Calculated properties

Zn6SnO8 (Fm-3m) by rigid-ion Morse (force field) -> lowest ω_opt(Γ) (< 0 if imaginary) 75.88 1/cm
Ga₄PSb₃ (Cm), -2.4% biaxial strain in (001), no Poisson relaxation by HSE06 (remark: doubtful) -> computed min. direct gap 0.232 eV
IrRu₃ (Pm3̄m) by r2SCAN -> D_calc 15.02 g/cm3, average nearest-neighbour interatomic distance 2.686 Å, cell length a 3.798 Å, average of the 12 shortest interatomic distances from the Ru site 2.686 Å
AuPS₂ (Cm) by LDA -> volume 20 Å^3/atom
Ag₄Ni (Fmmm) by PBEsol -> D_calc 10.61 g/cm3, average nearest-neighbour interatomic distance 2.710 Å, mean interatomic distance between nickel and its 12 nearest neighbouring atoms 2.696 Å
Ti2Ni (I4/mmm), +1.2% biaxial strain in the (001) plane by EAM (force field) -> lowest ω_opt(Γ) (< 0 if imaginary) 209.9 1/cm
Tl4SbAsBi2 (I-4) by LDA (remark: doubtful: it includes the strain energy of another functional's geometry) -> formation energy from the elements 0.2 eV/atom
SrMg2AsP (P3m1), 1 + 1 superlattice by SOGGA -> ε_∞ (isotropic average) 8.672, orientationally averaged refractive index in the long-wavelength limit 2.945
Ba₂ZnIn₃ (Cm), lattice parameters set to Ba₂MgIn₃ values by HSE06 -> computed bandgap 0.0 eV
akimotoite (MgSiO₃) by SCAN+rVV10 -> formation energy from the elements -3.1 eV/atom; vs lab value: formation enthalpy = -1509 kJ/mol (akimotoite, 298 K)
CdZn₅SSe₅ (Pm) by r2SCAN -> lowest ω_opt(Γ) (< 0 if imaginary) 39.80 1/cm, ε_∞ (isotropic average) 6.289, orientationally averaged refractive index in the long-wavelength limit 2.508
ZrRuN (P4/nmm) by PBEsol -> volume 13 Å^3/atom
2H β-GaSe by HSE06+D3 -> lowest ω_opt(Γ) (< 0 if imaginary) 12.57 1/cm
Zn2Cd2SeS2Te (Cm) by HSE06 -> maximum zone-centre phonon frequency ω_max of the modelled cell 278.8 1/cm, mixing energy relative to Zn₄SeS₂Te and Cd₄SeS₂Te in the Cm structure 3.115 meV per atom
TiPtS2Se2 (P-3m1), at 6 GPa by r2SCAN+rVV10 -> volume 18 Å^3/atom
MnAl5 (P-62m), +1.5% biaxial strain in the (0001) plane, other dimensions held by MN12-SX -> computed bandgap 0.0 eV
In₄AlAsSb₄ (R3m) by r2SCAN -> D_calc 5.330 g/cm3, average nearest-neighbour interatomic distance 2.745 Å, cell length a 4.516 Å, unit cell dimension c 55.48 Å, average of the 4 shortest interatomic distances from the As site 2.676 Å
Sn₂Si₃ (Imm2), at p = 1.5 GPa by rMS-RPBEl -> N(E) within ~0.2 eV of E_F 0.056 states/eV per atom
B₂NP (Pmn2₁), under uniaxial strain of -0.75% in the [010] direction by HSE06 -> computed bandgap 1.4 eV
anatase-type ZrO2 (I41/amd) by PBEsol -> lowest ω_opt(Γ) (< 0 if imaginary) 125.5 1/cm
Ca₂Ga₃Ge (Cm) by LDA -> volume 20 Å^3/atom
A15 Cr₃Ge by AM05 -> N(E) within ~0.2 eV of E_F 0.763 states/eV per atom
AuCrS₂ (R3̄m), -2% (101̄0) biaxial strain by r2SCAN -> maximum zone-centre phonon frequency ω_max of the modelled cell 452.0 1/cm, highest spin moment of any atom 2.844 Bohr magnetons, E_strained − E_unstrained 11.66 meV per atom, ⟨σ_∥⟩ (tension positive) -4.922 GPa
Ti₅Ir (P4/mmm) by PET-OMat-S (machine-learned potential) (remark: without LO-TO splitting) -> highest optical phonon frequency at Γ 307 1/cm